{"compound": "fluorinated monoclinic HfO2(001) surface with 7.6 bridging F atoms per nm²", "system": "O atom (bonded to O and 2 Hf of the surface) of adsorbed atomic O, θ = 0.95 nm⁻²", "method": "r²SCAN on r²SCAN+rVV10 geometries", "remark": "one of several forms of this termination; the surface is metastable, as it has a lower form; less sure, as electrons probably drifted into a level that the hole pulls down", "atoms-in-molecules (AIM) charge on O with the core vacancy present and its charge counted [e]": -0.35, "Bader electrons gained by the adsorbate upon core-hole creation (overestimates the charge transfer)": 0.72}
{"compound": "amorphous SiO2 with 4.1 OH per nm²", "system": "surface O atom (bonded to Si, and to Ti of the adsorbate; 0.5 Å below the adsorbate-free surface's top heavy atom; one of 2 alike) beside the adsorbed product of the step O-H* + O-TiBr3* → (O)2TiBr2* + HBr (earlier: TiBr4 binds at O-H and loses Br as HBr), coverage 0.69 per nm²", "method": "r²SCAN on r²SCAN+rVV10 geometries", "remark": "one small patch, and a learned potential made the glass; the surface is metastable, as it has a lower form; the product may have lower forms", "Bader charge on O in the ground state [e]": -1.34, "atoms-in-molecules (AIM) charge on O with the core vacancy present and its charge counted [e]": -0.80, "highest minus lowest initial-state O 1s core-level shift (CLS) among like atoms [eV]": 0.07}
{"compound": "cubic Y2O3", "space_group": "Ia-3", "system": "Hf on Y's site next to a vacancy of O, charge -1, on the Y site with 6 O at 2.25 to 2.33 Å", "method": "DFT (r2SCAN)", "remark": "the vacancy's electrons may be shared out unevenly", "Bader partial charge q on one oxygen atom lying 3.1 Å from the defect center [e]": -1.44, "Bader partial charge q on one yttrium atom lying 3.2 Å from the defect center [e]": 1.82, "Bader partial charge q on one oxygen atom lying 3.4 Å from the defect center [e]": -1.48, "Bader partial charge q on one yttrium atom lying 3.5 Å from the defect center [e]": 2.19, "Bader partial charge q on one oxygen atom lying 3.6 Å from the defect center [e]": -1.48, "Bader partial charge q on one oxygen atom lying 3.7 Å from the defect center [e]": -1.48}
{"compound": "corundum (Al2O3)", "system": "interstitial cobalt atom (Co_i), q = -1", "method": "DFT (r2SCAN)", "Bader partial charge q on one oxygen atom lying 1.8 Å from the defect center [e]": -1.58, "Bader partial charge q on one oxygen atom lying 1.9 Å from the defect center [e]": -1.57, "Bader partial charge q on one aluminum atom lying 2.1 Å from the defect center [e]": 2.38, "Bader partial charge q on one oxygen atom lying 2.2 Å from the defect center [e]": -1.67, "Bader partial charge q on one aluminum atom lying 2.2 Å from the defect center [e]": 2.48, "mean Bader charge per atom for 2 Al atoms lying 2.3 Å from the defect center [e]": 2.47}
{"compound": "hydroxyl-covered anatase TiO2(001) with a terminal OH density of 4.7 × 10¹⁴ cm⁻²", "system": "surface O atom (bonded to O and 3 Ti; 1.8 Å below the adsorbate-free surface's top heavy atom) beside reacted F2 (split into 2 × F (on Ti)), θ = 0.78 nm⁻²", "method": "r²SCAN on r²SCAN+rVV10 geometries", "remark": "the real surface's full reconstruction is left out; other products may be lower; less sure, as electrons probably drifted into a level that the hole pulls down", "atoms-in-molecules (AIM) charge on O with the core vacancy present and its charge counted [e]": -0.37}
{"compound": "hydroxylated monoclinic ZrO2(-111) surface (4.5 bridging OH/nm²)", "system": "O atom (bonded to C; accepting an H bond from O; one of 5 alike) of intact adsorbed dicobalt hexacarbonyl tert-butylacetylene, θ = 0.75 nm⁻²", "method": "r²SCAN on r²SCAN+rVV10 geometries", "remark": "at best metastable, as a reacted form is lower; less sure, as electrons probably drifted into a level that the hole pulls down", "atoms-in-molecules (AIM) charge on O with the core vacancy present and its charge counted [e]": -0.71, "Bader electrons gained by the adsorbate upon core-hole creation (overestimates the charge transfer)": 0.10}
{"compound": "hydroxyl-covered hexagonal La2O3(0001) bearing 10.0 OH groups per square nanometer", "system": "O atom (in C2H3O2; bonded to C, and to La of the surface; accepting an H bond from O) of the adsorbed product of the step OH* + AcOH → OAc* + H2O, θ = 0.83 nm⁻²", "method": "r²SCAN on r²SCAN+rVV10 geometries", "remark": "one of several forms of this termination; the surface is metastable, as it has a lower form; the product may have lower forms; a little less sure, as it converged slowly", "atoms-in-molecules (AIM) charge on O with the core vacancy present and its charge counted [e]": -0.72, "Bader electrons gained by the adsorbate upon core-hole creation (overestimates the charge transfer)": 0.16}
{"compound": "p(2×2) asymmetric-dimer reconstruction of clean Ge(100)", "system": "O atom (bonded to H and C) of intact adsorbed CF3COOH, θ = 0.78 nm⁻²", "method": "r²SCAN on r²SCAN+rVV10 geometries", "Bader charge on O in the ground state [e]": -1.18, "atoms-in-molecules (AIM) charge on O with the core vacancy present and its charge counted [e]": -0.71, "Bader electrons gained by the adsorbate upon core-hole creation (overestimates the charge transfer)": 0.34}
{"compound": "amorphous Ta2O5 surface at a coverage of 4.7 OH per nm²", "system": "surface O atom (bonded to Ta, and to Ta of the adsorbate; 1.3 Å below the adsorbate-free surface's top heavy atom) beside the adsorbed product of the step O-H* + Ta(NtBu)(NEt2)3 → O-Ta(NtBu)(NEt2)2* + HNEt2, θ = 0.79 nm⁻²", "method": "r²SCAN on r²SCAN+rVV10 geometries", "remark": "one small patch, and a learned potential made the glass; the surface is metastable, as it has a lower form; the product may have lower forms", "Bader charge on O in the ground state [e]": -1.14, "atoms-in-molecules (AIM) charge on O with the core vacancy present and its charge counted [e]": -0.71}
{"compound": "single O atom inserted into amorphous Mo36Si18N46", "system": "in one cell, at the most stable site, with nearby atoms Si 1.65, Mo 2.03, Mo 2.08 Å away", "method": "DFT (r2SCAN)", "remark": "a learned potential made the glass", "O net atomic charge (Bader partitioning) [e]": -1.44, "approximate partial atomic volume of oxygen [Å^3]": 13.4, "change in net moment of the cell on inserting oxygen [μ_B]": -0.09, "maximum atomic displacement in the host (occurring for Mo) [Å]": 0.64}
{"compound": "hydroxylated w-ZnO(10-10), 3.0 OH_t + 3.0 OH_b + 3.0 H2O per nm²", "system": "surface O atom (bonded to H and 3 Zn; donating an H bond to O; 1.7 Å below the adsorbate-free surface's top heavy atom) beside reacted HCOOH (split into CHO2 (on Zn) and H (on O)), θ = 0.75 nm⁻²", "method": "r²SCAN on r²SCAN+rVV10 geometries", "remark": "other products may be lower", "Bader charge on O in the ground state [e]": -1.33, "atoms-in-molecules (AIM) charge on O with the core vacancy present and its charge counted [e]": -0.88}
{"compound": "TiN(001)–amorphous Al2O3–TiN(001) junction with O added at an areal density of 5.2 nm⁻²", "system": "O atom (bonded to 3 Al at 1.73 to 1.90 Å; 2.8 Å from the defect's centre; 3.5 Å into the amorphous Al2O3 from the electrode's outer plane) at interstitial O (1.7 Å into the amorphous Al2O3 from the electrode's outer plane) in a stack", "method": "DFT (r2SCAN)", "remark": "one small model of the interface; the stack has a lower, rebuilt form; includes a wider rearrangement of the stack; atoms move off their sites", "Bader charge on O in the ground state [e]": -1.71, "increase in electron population on the core-hole atom from states within about 1 eV of the Fermi energy": 0.00}
{"compound": "HfZrO4", "space_group": "Pc", "system": "Sc on Hf's site next to Sc on Hf's site, polar orthorhombic phase, Hf and Zr in alternate (001) planes, charge 0", "method": "DFT (r2SCAN)", "mean Bader charge per atom for 3 O atoms lying 4.0 Å from the defect center [e]": -1.34, "Bader partial charge q on one oxygen atom lying 4.1 Å from the defect center [e]": -1.35}
{"compound": "α-quartz GeO2", "system": "aluminum–hydrogen complex (Al_Ge–H_i), q = 0", "method": "DFT (r2SCAN)", "Bader partial charge q on one oxygen atom lying 4.0 Å from the defect center [e]": -1.26, "Bader partial charge q on one germanium atom lying 4.1 Å from the defect center [e]": 2.51}
{"compound": "monoclinic HfO2(010) between W(110) electrodes", "system": "added O atom (bonded to 5 W at 1.93 to 2.31 Å; 2.5 Å into the electrode from the electrode's outer plane) at interstitial O (2.5 Å into the electrode from the electrode's outer plane) in a stack", "method": "DFT (r2SCAN)", "remark": "one small model of the interface", "Bader charge on O in the ground state [e]": -1.32}
{"compound": "β-Si3N4(0001) with 6.0 OH and 6.0 NH per nm²", "system": "surface O atom (bonded to H and Si, and to Mg of the adsorbate; donating an H bond to N; level with the adsorbate-free surface's top heavy atom) beside intact adsorbed MgCp2, coverage 0.67 per nm²", "method": "r²SCAN on r²SCAN+rVV10 geometries", "remark": "the surface is metastable, as it has a lower form", "Bader charge on O in the ground state [e]": -1.55, "atoms-in-molecules (AIM) charge on O with the core vacancy present and its charge counted [e]": -0.94}
{"compound": "clean (111) surface of palladium", "system": "O atom (bonded to H and C, and to Pd of the surface) of intact adsorbed iPrOH, θ = 0.95 nm⁻²", "method": "r²SCAN on r²SCAN+rVV10 geometries", "Bader charge on O in the ground state [e]": -1.15, "atoms-in-molecules (AIM) charge on O with the core vacancy present and its charge counted [e]": -0.78, "Bader electrons gained by the adsorbate upon core-hole creation (overestimates the charge transfer)": 0.38}
{"compound": "InP", "system": "beryllium–oxygen complex (Be_In–O_P), charge +2, atom: O with 1 Be at 1.50 Å and 1 P at 1.61 Å, part of the defect", "method": "DFT (r2SCAN)", "ground-state Bader charge of O [e]": -1.60}
{"compound": "Ru(0001), with a quarter layer of O in hcp hollows (2×2)", "system": "surface O atom (bonded to 2 Ru, and to C of the adsorbate; 0.4 Å above the adsorbate-free surface's top heavy atom) beside intact adsorbed CpH, coverage 0.99 per nm²", "method": "r²SCAN on r²SCAN+rVV10 geometries", "remark": "a bond of the surface opens", "Bader charge on O in the ground state [e]": -1.05, "atoms-in-molecules (AIM) charge on O with the core vacancy present and its charge counted [e]": -0.71}
{"compound": "ZrSiO4", "space_group": "I4_1/amd", "system": "phosphorus–vacancy complex (P_Si–V_Zr), q = -3", "method": "DFT (r2SCAN)", "mean Bader charge per atom for 2 O atoms lying 1.4 Å from the defect center [e]": -1.47, "mean Bader charge per atom for 2 O atoms lying 2.5 Å from the defect center [e]": -1.44, "mean Bader charge per atom for 2 O atoms lying 2.8 Å from the defect center [e]": -1.48, "mean Bader charge per atom for 2 O atoms lying 2.9 Å from the defect center [e]": -1.43, "mean Bader charge per atom for 2 O atoms lying 3.9 Å from the defect center [e]": -1.45, "mean Bader charge per atom for 2 Zr atoms lying 4.3 Å from the defect center [e]": 2.73}
{"compound": "beta-Ga2O3", "space_group": "C2/m", "system": "Al on Ga's site next to In on Ga's site, charge 0, on the Ga site with 6 O at 1.94 to 2.07 Å", "method": "DFT (r2SCAN)", "Bader partial charge q on one oxygen atom lying 3.2 Å from the defect center [e]": -1.40, "Bader partial charge q on one oxygen atom lying 3.3 Å from the defect center [e]": -1.39, "mean Bader charge per atom for 2 O atoms lying 3.5 Å from the defect center [e]": -1.30, "Bader partial charge q on one oxygen atom lying 3.7 Å from the defect center [e]": -1.30, "Bader partial charge q on one gallium atom lying 4.0 Å from the defect center [e]": 2.00, "Bader partial charge q on one gallium atom lying 4.5 Å from the defect center [e]": 2.00}
{"compound": "W(110), with half a layer of O in threefold hollows (2×1)", "system": "O atom (in CH3O; bonded to C, and to 3 W of the surface) of the adsorbed product of the step MeOH → OMe* + H* (MeOH dissociates at a bond to H), coverage 0.88 per nm²", "method": "r²SCAN on r²SCAN+rVV10 geometries", "remark": "the product may have lower forms", "Bader charge on O in the ground state [e]": -1.19, "atoms-in-molecules (AIM) charge on O with the core vacancy present and its charge counted [e]": -0.76, "Bader electrons gained by the adsorbate upon core-hole creation (overestimates the charge transfer)": 0.46}
{"compound": "hydroxylated bixbyite In2O3(111), with 3.4 bridging OH per nm²", "system": "surface O atom (bonded to 3 In, and to Ga of the adsorbate; 0.4 Å below the adsorbate-free surface's top heavy atom) beside the adsorbed product of the step O-H* + GaMe3 → O-GaMe2* + CH4, coverage 0.56 per nm²", "method": "r²SCAN on r²SCAN+rVV10 geometries", "remark": "the product may have lower forms", "Bader charge on O in the ground state [e]": -1.29, "atoms-in-molecules (AIM) charge on O with the core vacancy present and its charge counted [e]": -0.82}